Computed values

compound	functional	result
L12 NbRh3 (100) on top of cubic silicon (100)	r2SCAN+rVV10	d_min (film–substrate) 2.33 angstrom; interface dipole Δ -0.54 eV
B2 HoHg (110) on top of silicon carbide (110) (F-43m)	r2SCAN+rVV10	d_min (film–substrate) 2.29 angstrom; interface dipole Δ -1.30 eV
tetragonal tantalum dioxide (100) on top of hexagonal AuSn (0001)	r2SCAN+rVV10	d_min (film–substrate) 2.58 angstrom; Φ(TaO2) − Φ(AuSn) -0.16 eV
I4/mcm TiSb2(112) on Pnma CaSc2O4(100)	r2SCAN+rVV10	d_min (film–substrate) 1.95 angstrom; interface dipole Δ 2.04 eV
hexagonal niobium disilicide (10-10) on top of thortveitite-type indium disilicate (010)	r2SCAN+rVV10	d_min (film–substrate) 1.83 angstrom; interface dipole Δ -0.14 eV
face-centered cubic thorium (100) on top of monoclinic Ba2Bi2O5 (011)	r2SCAN+rVV10	d_min (film–substrate) 2.05 angstrom; interface dipole Δ 1.39 eV
hexagonal holmium (10-10) on top of trigonal silica (10-10)	r2SCAN+rVV10	d_min (film–substrate) 2.21 angstrom
P63/mcm Hf5Al3N(0001) on P63mc CdS(10-10)	r2SCAN+rVV10	d_min (film–substrate) 2.53 angstrom; interface dipole Δ -1.55 eV